Simulation summary

* Si3Ge5 (space group No. 156): PBEsol formation energy per atom 0.02 eV/atom
* NbZr2O6 (space group P-3m1): MACE-MPA-0 (machine-learned potential) (remark: without LO-TO splitting) top zone-centre optical mode 549 cm-1
* WCrB8 (space group C2/m), -1.5% biaxial strain in the (100) plane: PBE V/N 7.9 Å^3/atom
* PbTi2GeO6 (space group No. 99): PBEsol directionally averaged hole effective mass (harmonic mean) 0.654 m_0